Crystal, Case, Method, Remark, Result
"amorphous SiO2 with a methylated surface, used as a model of SiOCH, having 2.8 Si-CH3 and 1.4 OH per square nanometer", "reaction O-H* + Ru(acac)2(CO)2 → O-Ru(acac)(CO)2* + Hacac (Ru(acac)2(CO)2 = bis(acetylacetonato)dicarbonylruthenium) at a full inhibitor layer of bis(dimethylamino)dimethylsilane (bound by SiMe2(NMe2)2 + H* → SiC4H12N* + C2H7N; 0.7 per nm²), surface cell area 1.45 nm², p = 10 Pa", transition-state theory on rev-vdW-DF2//r²SCAN+rVV10, "not checked against measurements; from a constrained structure, not a true saddle; one patch of a glass that a learned potential made; the slab may have a lower form; with estimated vibrations", "log10(r_net / s⁻¹) per site at 150 °C, competing reactions neglected -14.8; log10(r_net / s⁻¹) per site at 250 °C, competing reactions neglected -11.5; log10(r_net / s⁻¹) per site at 350 °C, competing reactions neglected -9.6"
bare Mo(110), "reaction Hf(NEtMe)4 → C12H31HfN4* + H* (by C-H scission; Hf(NEtMe)4 = tetrakis(ethylmethylamido)hafnium), 1.12 nm² cell, gas at 10 Pa", transition-state theory on optB88-vdW//r²SCAN+rVV10, r2SCAN+rVV10 missed its lab check on sticking probabilities; crowded by its periodic images, "log10(r_net / s⁻¹) per site at 150 °C, competing reactions neglected 4.1; log10(r_net / s⁻¹) per site at 250 °C, competing reactions neglected 4.1; log10(r_net / s⁻¹) per site at 350 °C, competing reactions neglected 4.0; log10(r_net / s⁻¹) per site at 450 °C, competing reactions neglected 4.0"
clean (110) facet of W, "reaction [S]* + Hf(MeCp)2Me(OMe) → Me* + [S]Hf(MeCp)2(OMe)* (Hf(MeCp)2Me(OMe) = methoxo(methyl)bis(methylcyclopentadienyl)hafnium) at a full inhibitor layer of butanethiol (bound by BuSH → C4H9* + S* + ½ H2; 2.7 per nm²), surface cell area 1.48 nm², p = 10 Pa", transition-state theory on r²SCAN+rVV10, "not checked against measurements; from a constrained structure, not a true saddle; the product can fall back, so it assumes a further step that takes 1 s; with estimated vibrations", "log10(r_net / s⁻¹) per site at 150 °C, competing reactions neglected -22.5; log10(r_net / s⁻¹) per site at 250 °C, competing reactions neglected -21.6; log10(r_net / s⁻¹) per site at 350 °C, competing reactions neglected -20.8"
β-Si3N4(0001) surface terminated with 6.0 OH nm⁻² and 6.0 NH nm⁻², "reaction O-[C3H9Si]* + MoO2Cl2 → O-MoOCl2(O[C3H9Si])* at a full inhibitor layer of (dimethylamino)trimethylsilane (bound by SiMe3(NMe2) + H* → SiC3H9* + C2H7N; 2.0 per nm²), surface cell area 1.50 nm², p = 10 Pa", transition-state theory on r²SCAN+rVV10, not checked against measurements; the slab has a lower form; with estimated vibrations, "log10(r_net / s⁻¹) per site at 250 °C, competing reactions neglected -20.6; log10(r_net / s⁻¹) per site at 400 °C, competing reactions neglected -16.1; log10(r_net / s⁻¹) per site at 550 °C, competing reactions neglected -13.2"
bare Cu(111), "reaction Ru(EtCp)2 → C14H17Ru* + H* (by C-H scission; Ru(EtCp)2 = bis(ethylcyclopentadienyl)ruthenium) at a full inhibitor layer of aniline (bound by aniline → C6H6N* + ½ H2; 5.4 per nm²), less one molecule per cell,, 1.48 nm² cell, gas at 10 Pa", transition-state theory on r²SCAN+rVV10, not checked against measurements; assumes that the H is carried off; with estimated vibrations, "log10(r_net / s⁻¹) per site at 150 °C, competing reactions neglected -17.5; log10(r_net / s⁻¹) per site at 250 °C, competing reactions neglected -14.3; log10(r_net / s⁻¹) per site at 350 °C, competing reactions neglected -12.1"
"model native oxide of W: a-WO3, 4.1 OH nm⁻²", "reaction C3H9OSi* + H2 → C3H10OSi + H* at a full inhibitor layer of (dimethylamino)trimethylsilane (bound by SiMe3(NMe2) + H* → SiC3H9* + C2H7N; 2.7 per nm²), surface cell area 1.46 nm², p = 10 Pa", transition-state theory on r²SCAN+rVV10, this method missed its lab check on layers' densities and losses; one patch of a glass that a learned potential made; the loss may only thin the layer; with estimated vibrations, "log10(r_net / s⁻¹) per site at 150 °C, competing reactions neglected -25.2; log10(r_net / s⁻¹) per site at 250 °C, competing reactions neglected -19.9; log10(r_net / s⁻¹) per site at 350 °C, competing reactions neglected -16.4; log10(r_net / s⁻¹) per site at 450 °C, competing reactions neglected -13.8"
amorphous Al2O3 with 7.2×10¹⁴ OH/cm², "reaction OH* + EtOH → OEt* + H2O (EtOH = ethanol), surface cell area 1.11 nm², p = 10 Pa", transition-state theory on rev-vdW-DF2//r²SCAN+rVV10, this method missed its lab check on sticking probabilities; one patch of a glass that a learned potential made; the slab has a lower form, "log10(r_net / s⁻¹) per site at 150 °C, competing reactions neglected 1.4; log10(r_net / s⁻¹) per site at 250 °C, competing reactions neglected 1.1; log10(r_net / s⁻¹) per site at 350 °C, competing reactions neglected 0.9; log10(r_net / s⁻¹) per site at 450 °C, competing reactions neglected 0.8"
amorphous HfO2 with 6.7×10¹⁴ OH/cm², "reaction O-[C4H12NSi]* + HfCp(OMe)3 → O-Hf(C5H5)(OMe)2* + [C4H12NSi]OMe (HfCp(OMe)3 = (cyclopentadienyl)trimethoxohafnium) at a full inhibitor layer of bis(dimethylamino)dimethylsilane (bound by SiMe2(NMe2)2 + H* → SiC4H12N* + C2H7N; 1.7 per nm²), surface cell area 1.19 nm², p = 10 Pa", transition-state theory on optB88-vdW//r²SCAN+rVV10, not checked against measurements; no saddle was found; one patch of a glass that a learned potential made; the products lie above the transition state; with estimated vibrations, "log10(r_net / s⁻¹) per site at 150 °C, competing reactions neglected -5.3; log10(r_net / s⁻¹) per site at 250 °C, competing reactions neglected -5.7; log10(r_net / s⁻¹) per site at 350 °C, competing reactions neglected -6.0"
clean (0001) facet of Ru, "reaction Hf(NMe2)4 → C8H23HfN4* + H* (by C-H scission; Hf(NMe2)4 = tetrakis(dimethylamido)hafnium) at a full inhibitor layer of hexanethiol (bound by HexSH → C6H13S* + ½ H2; 5.7 per nm²), surface cell area 1.57 nm², p = 10 Pa", transition-state theory on optB88-vdW//r²SCAN+rVV10, "not checked against measurements; from a constrained structure, not a true saddle; the final products' energy is unknown; with estimated vibrations", "log10(r_net / s⁻¹) per site at 150 °C, competing reactions neglected -89.6; log10(r_net / s⁻¹) per site at 250 °C, competing reactions neglected -73.7; log10(r_net / s⁻¹) per site at 350 °C, competing reactions neglected -62.9"
clean (100) surface of TiN, "reaction [C2H3O2]* + Hf(NMe2)4 → NMe2* + [C2H3O2]Hf(NMe2)3* (Hf(NMe2)4 = tetrakis(dimethylamido)hafnium) at a full inhibitor layer of acetic acid (bound by AcOH → C2H3O2* + ½ H2; 5.6 per nm²), surface cell area 1.78 nm², p = 10 Pa", transition-state theory on rev-vdW-DF2//r²SCAN+rVV10, "not checked against measurements; from a constrained structure, not a true saddle; its electronic state is in doubt; the final products' energy is unknown; with estimated vibrations", "log10(r_net / s⁻¹) per site at 150 °C, competing reactions neglected -44.8; log10(r_net / s⁻¹) per site at 250 °C, competing reactions neglected -37.7; log10(r_net / s⁻¹) per site at 350 °C, competing reactions neglected -32.8"